Calculations on gas-phase dissociative attachment (e + SnF(NH₂)₂ → NH₂ + SnF(NH₂)⁻) with r2SCAN-D4//ωB97X-D3(BJ) (remark: not checked against measurements) yield a thermochemical reaction threshold ΔE(0 K) of 0.57 eV.

Calculations on the gas-phase dissociative electron attachment e⁻ + RhCp(cod) → RhCp⁻ + cod (cod: 1,5-cyclooctadiene) with PBE0-D3(BJ)//ωB97X-D3(BJ) (remark: not checked against measurements) yield a thermochemical reaction threshold ΔE(0 K) of 2.98 eV.

With ωB97M-V//ωB97X-D3(BJ), we obtain for the electron-induced cleavage of a free MoCl(CO)₅ molecule into neutral MoCl(CO)₄, the CO⁺ fragment ion and 2 outgoing electrons (remark: not checked against measurements) a thermochemical reaction threshold ΔE(0 K) of 15.27 eV.

Calculations on the gas-phase dissociative electron attachment e⁻ + SiH3(NMe2) → SiH3⁻ + NMe2 with ωB97M-V//ωB97X-D3(BJ) (remark: not checked against measurements) yield a thermochemical reaction threshold ΔE(0 K) of 2.39 eV.

With B2GP-PLYP-D3(BJ)//ωB97X-D3(BJ), we obtain for the gas-phase dissociative electron attachment e⁻ + Zn(NEt2)2 → Zn(NEt2) + NEt2⁻ (remark: not checked against measurements) a thermochemical reaction threshold ΔE(0 K) of 2.50 eV.

With PBE0-D3(BJ)//ωB97X-D3(BJ), we obtain for the gas-phase dissociative electron attachment e⁻ + 2-C5F8 → CF3CCCF2⁻ + CF3 (parent molecule: octafluoro-2-pentyne) (remark: not checked against measurements) a thermochemical reaction threshold ΔE(0 K) of 1.17 eV.

With ωB97M-V//ωB97X-D3(BJ), we obtain for the gas-phase ion-pair formation e⁻ + IrCp(C2H4) → IrCp⁻ + C2H4⁺ + e⁻ (remark: not checked against measurements) a thermochemical reaction threshold ΔE(0 K) of 11.99 eV.

With PBE0-D3(BJ)//ωB97X-D3(BJ), we obtain for the gas-phase ion-pair formation e⁻ + FeCpH → FeH⁺ + Cp⁻ + e⁻ (remark: not checked against measurements) a thermochemical reaction threshold ΔE(0 K) of 9.42 eV.

Calculations on the gas-phase ion-pair formation e⁻ + Sn(iPr)(NMe2) → Sn(NMe2)⁺ + iPr⁻ + e⁻ with ωB97M-V//ωB97X-D3(BJ) (remark: not checked against measurements) yield a thermochemical reaction threshold ΔE(0 K) of 8.68 eV.

Calculations on the F⁺ + V + 2e⁻ channel in the electron ionization of gas-phase VF with r2SCAN-D4//ωB97X-D3(BJ) (remark: not checked against measurements; a ground state's spin is unsure) yield a thermochemical reaction threshold ΔE(0 K) of 23.75 eV.

With B2GP-PLYP-D3(BJ)//ωB97X-D3(BJ), we obtain for gas-phase dissociative attachment (e + RhCl(NH₂) → NH₂ + RhCl⁻) (remark: not checked against measurements; a ground state's spin is unsure) a thermochemical reaction threshold ΔE(0 K) of 1.04 eV.

Calculations on the gas-phase dissociative electron attachment e⁻ + SnH3(NMe2) → SnH2(NMe2)⁻ + H with PBE0-D3(BJ)//ωB97X-D3(BJ) (remark: not checked against measurements) yield a thermochemical reaction threshold ΔE(0 K) of 1.06 eV.

Calculations on the gas-phase ion-pair formation e⁻ + MoCl2(OMe) → MoCl(OMe)⁺ + Cl⁻ + e⁻ with B2GP-PLYP-D3(BJ)//ωB97X-D3(BJ) (remark: not checked against measurements) yield a thermochemical reaction threshold ΔE(0 K) of 8.03 eV.

Calculations on the F⁻ + IrOF₂⁺ ion-pair channel of gas-phase IrOF₃ under electron impact with B2GP-PLYP-D3(BJ)//ωB97X-D3(BJ) (remark: not checked against measurements) yield a thermochemical reaction threshold ΔE(0 K) of 9.91 eV.

With B2GP-PLYP-D3(BJ)//ωB97X-D3(BJ), we obtain for the gas-phase dissociative ionization e⁻ + GeCl4(PMe3) → GeCl4 + PMe3⁺ + 2 e⁻ (remark: not checked against measurements) a thermochemical reaction threshold ΔE(0 K) of 8.16 eV.

With B2GP-PLYP-D3(BJ)//ωB97X-D3(BJ), we obtain for the Cl⁻ + Ge(SiCl₃)Cl₂⁺ ion-pair channel of gas-phase Ge(SiCl₃)Cl₃ under electron impact (remark: not checked against measurements) a thermochemical reaction threshold ΔE(0 K) of 8.03 eV.

Calculations on the gas-phase reaction e + Bi(OH) → OH⁺ + Bi + 2e with r2SCAN-D4//ωB97X-D3(BJ) (remark: not checked against measurements) yield a thermochemical reaction threshold ΔE(0 K) of 15.72 eV.

With B2GP-PLYP-D3(BJ)//ωB97X-D3(BJ), we obtain for the gas-phase dissociative ionization e⁻ + SnEt3 → SnEt2 + C2H5⁺ + 2 e⁻ (remark: not checked against measurements) a thermochemical reaction threshold ΔE(0 K) of 9.56 eV.

With CCSD(T)//ωB97X-D3(BJ), we obtain for the gas-phase ion-pair formation e⁻ + InEt2Cl → InEt2⁺ + Cl⁻ + e⁻ (remark: not checked against measurements) a thermochemical reaction threshold ΔE(0 K) of 6.52 eV.

Calculations on the gas-phase dissociative electron attachment e⁻ + W(vinyl)F5 → W(vinyl)F4 + F⁻ with B2GP-PLYP-D3(BJ)//ωB97X-D3(BJ) (remark: not checked against measurements) yield a thermochemical reaction threshold ΔE(0 K) of 0.82 eV.

Calculations on the gas-phase dissociative ionization e⁻ + GeCl(OMe) → GeCl + OCH3⁺ (rearranged) + 2 e⁻ with ωB97M-V//ωB97X-D3(BJ) (remark: not checked against measurements) yield a thermochemical reaction threshold ΔE(0 K) of 11.04 eV.

Calculations on the gas-phase dissociative electron attachment e⁻ + TiF(OH)2 → Ti(OH)2 + F⁻ with ωB97M-V//ωB97X-D3(BJ) (remark: not checked against measurements) yield a thermochemical reaction threshold ΔE(0 K) of 3.00 eV.

With B2GP-PLYP-D3(BJ)//ωB97X-D3(BJ), we obtain for the gas-phase dissociative electron attachment e⁻ + PhSH → Ph + SH⁻ (parent molecule: benzenethiol) (remark: not checked against measurements) a thermochemical reaction threshold ΔE(0 K) of 1.52 eV.

Calculations on the gas-phase dissociative ionization e⁻ + ZrCl2(OEt) → ZrCl(OEt)⁺ + Cl + 2 e⁻ with ωB97M-V//ωB97X-D3(BJ) (remark: not checked against measurements) yield a thermochemical reaction threshold ΔE(0 K) of 11.74 eV.